Computed values

Calculations on W substituting for Pt in L12 PtNi3 in Pm-3m (1 in 8) with GGA-PBEsol yield an electronic DOS in a window of about ±0.4 eV centered on the Fermi energy of 1.567 states/eV per atom, a spin polarization near the Fermi level of -31.80 %, a total spin magnetic moment of the cell of 11.27 μ_B and a maximum site-projected spin moment of 0.504 μ_B.
Calculations on a neutral Sc vacancy in ScNb2B6 in P-31m (54-atom cell, from the pure elements) with HSE (remark: doubtful: it includes the strain energy of another functional's geometry) yield a formation energy of 3.89 eV.
Calculations on Li substituting for Mg in MgPt3O6 in Cmmm (1 in 4) with r²SCAN yield an energy of substitution of 2.34 eV.
Calculations on the orthorhombic AlAg5(010) surface in Cmmm (12.1 Å film) with r2SCAN+D4 yield a specific surface energy of 1.26 J m⁻².